Compound; System; Theory; Remark; Result
hydroxylated hexagonal La2O3(0001) slab with a surface OH concentration of 10.0 nm⁻²; reaction Ru(dmbd)(CO)3 → Ru(dmbd)(CO)2* + CO (Ru(dmbd)(CO)3 = tricarbonyl(2,3-dimethylbutadiene)ruthenium), 1.20 nm² cell, gas at 10 Pa; transition-state theory on r2SCAN+rVV10; "this method missed its lab check on sticking probabilities; a lower path may exist; the slab has a lower form; the surface has many forms, and lower ones may exist"; "Arrhenius Ea of the reaction from the adsorbed state at 250 °C 1.39 eV; log10 of the pre-exponential factor for the reaction from the adsorbed state in s⁻¹ at 250 °C 12.5; log10(k/s⁻¹) from the adsorbed state at 250 °C -0.9; log10(k_−1/s⁻¹) for the reverse step at 250 °C 4.5; log10 of the reaction probability at 250 °C -11.8"
pristine Pt(111); "reaction Hf(NMe2)4 → C8H23HfN4* + H* (by C-H scission; Hf(NMe2)4 = tetrakis(dimethylamido)hafnium) at a full inhibitor layer of butanal (bound by butanal → C4H7O* + ½ H2; 5.4 per nm²), 1.67 nm² cell, gas at 10 Pa"; transition-state theory on optB88-vdW//r2SCAN+rVV10; "not checked against measurements; an unconfirmed saddle; the inhibitors move aside, over an unknown barrier; the reference layer relaxed to a lower form; with estimated vibrations"; "Arrhenius Ea of the reaction from the adsorbed state at 250 °C 1.77 eV; log10(k/s⁻¹) from the adsorbed state at 250 °C -7.8; log10 of the reaction probability at 250 °C -20.2"
Si(100)-(2×1), with one H on each dimer atom, carrying the product of Ru(PhEt)(Et-chd) → Ru(PhEt)* + Et-chd; reaction RuH(PhEt)* + H2 → RuH(H2)* + PhEt, 1.18 nm² cell, gas at 10 Pa; transition-state theory on r2SCAN+rVV10; "not checked against measurements; a lower path may exist; the precursor's own reaction is doubtful; the products lie above the transition state"; "Arrhenius Ea of the reaction from the adsorbed state at 250 °C 1.27 eV; log10 of the pre-exponential factor for the reaction from the adsorbed state in s⁻¹ at 250 °C 12.1; log10(k/s⁻¹) from the adsorbed state at 250 °C -0.2; log10 of the reaction probability at 250 °C -13.8"
pristine Ru(0001); "reaction CoCp2 → C10H9Co* + H* (by C-H scission; CoCp2 = bis(cyclopentadienyl)cobalt) at a full inhibitor layer of butanethiol (bound by BuSH → C4H9S* + ½ H2; 5.7 per nm²), 1.57 nm² cell, gas at 10 Pa"; transition-state theory on rev-vdW-DF2//r2SCAN+rVV10; "not checked against measurements; a structure isn't fully relaxed; from a constrained structure, not a true saddle; the inhibitors move aside, over an unknown barrier; with estimated vibrations"; "Arrhenius Ea of the reaction from the adsorbed state at 250 °C 4.96 eV; log10(k/s⁻¹) from the adsorbed state at 250 °C -36.1; log10 of the reaction probability at 250 °C -48.4"
amorphous MoO3 with 4.1 OH per nm² (a model of molybdenum's native oxide), carrying the product of Ru(cymene)(chd) → Ru(cymene)* + chd; reaction Ru(cymene)* + H2 → Ru(H2)* + cymene, 1.46 nm² cell, gas at 10 Pa; transition-state theory on r2SCAN+rVV10; "not checked against measurements; a lower path may exist; from a constrained structure, not a true saddle; includes a rearrangement of the surface; one patch of a glass that a learned potential made; the precursor's own reaction is doubtful; with estimated vibrations"; "Arrhenius Ea of the reaction from the adsorbed state at 250 °C 1.17 eV; log10 of the pre-exponential factor for the reaction from the adsorbed state in s⁻¹ at 250 °C 14.2; log10(k/s⁻¹) from the adsorbed state at 250 °C 3.0"
amorphous SiO2 film surface with an areal OH density of 4.1/nm²; "reaction C6H15Si* + H2O → C6H16OSi + H* at a full inhibitor layer of butyl(dimethylamino)dimethylsilane (bound by SiMe2(nBu)(NMe2) + H* → SiC6H15* + C2H7N; 2.1 per nm²), 1.45 nm² cell, gas at 10 Pa"; transition-state theory on ωB97M-V//r2SCAN+rVV10; "r2SCAN+rVV10 missed its lab check on layers' densities and losses; a higher saddle may lie on the way; one patch of a glass that a learned potential made; the slab has a lower form"; "Arrhenius Ea of the reaction from the adsorbed state at 250 °C 1.43 eV; log10(k/s⁻¹) from the adsorbed state at 250 °C -1.4; log10(k_−1/s⁻¹) for the reverse step at 250 °C 0.6; log10 of the reaction probability at 250 °C -14.6"
pristine W(110); "reaction HfCl4 → HfCl3* + Cl* at a full inhibitor layer of imidazole (bound by imidazole → C3H3N2* + ½ H2; 6.1 per nm²), less one molecule per cell,, 1.48 nm² cell, gas at 10 Pa"; transition-state theory on r2SCAN+rVV10; "not checked against measurements; an unconfirmed saddle; the inhibitors move aside, over an unknown barrier; with estimated vibrations"; "Arrhenius Ea of the reaction from the adsorbed state at 250 °C 0.21 eV; log10 of the pre-exponential factor for the reaction from the adsorbed state in s⁻¹ at 250 °C 13.1; log10(k/s⁻¹) from the adsorbed state at 250 °C 11.1; log10(k_−1/s⁻¹) for the reverse step at 250 °C 9.5; log10 of the forward turnover frequency in s⁻¹ at 250 °C, neglecting the reverse reaction 4.1"
amorphous HfO2 with 6.7 OH per nm², carrying the product of O-H* + Ru(PhEt)(Et-chd) → O-Ru(PhEt)(Et-chd·H)*; reaction Ru(PhEt)(Et-chd·H)* + H2 → RuH(PhEt)* + Et-chd·H2, 1.19 nm² cell, gas at 10 Pa; transition-state theory on ωB97M-V//r2SCAN+rVV10; "not checked against measurements; a lower path may exist; one patch of a glass that a learned potential made; the precursor's own reaction is doubtful; the saddle may be that of another motion"; "Arrhenius Ea of the reaction from the adsorbed state at 250 °C 1.34 eV; log10(k/s⁻¹) from the adsorbed state at 250 °C -1.0; log10(k_−1/s⁻¹) for the reverse step at 250 °C 8.8; log10 of the reaction probability at 250 °C -13.6"